Simulation summary

According to optB86b-vdW on r²SCAN geometries, platinum hopping between interstitial positions in TaN [P-6m2, No. 187] (remark: not checked against measurements) has a relative energy of the true interstitial configuration, referenced to the most stable configuration with the atom on a host site of 1.27 eV.